formula  system  functional  remark  change in adsorption energy relative to the clean surface (positive = weaker binding) [eV]
NH₂ on Ir(111) with 1.9 preadsorbed MeCp ligands per nm²  supercell area of 1.61 nm²  rev-vdW-DF2  this method missed its lab check on clean surfaces; the clean surface's cell may differ in width  0.31
Ru(dmbd)(CO)3 adsorbed on Ru(0001) precovered with 7.5 NH per nm²  1.59 nm² cell, dmbd: 2,3-dimethylbutadiene  RPBE//rev-vdW-DF2  the same calculation in rev-vdW-DF2 missed its lab check on clean surfaces; a ligand is bound by another atom than usual; an adsorbed state may be short-lived  1.54
Mo(C₆H₆) on O/Mo(110) at an O precoverage of 8.0 atoms/nm²  supercell area of 1.12 nm²  r2SCAN+rVV10//rev-vdW-DF2  the same calculation in rev-vdW-DF2 missed its lab check on clean surfaces; it binds differently on the clean surface  0.90
Ti(CH3)2Cp2 adsorbed on Si-terminated C54-TiSi2(111) precovered with 17.6 Ti per nm²  supercell area of 1.82 nm²  RPBE//rev-vdW-DF2  the same calculation in rev-vdW-DF2 missed its lab check on clean surfaces; the program warned about an electronic state; it may split as it lands; it binds differently on the clean surface  -1.10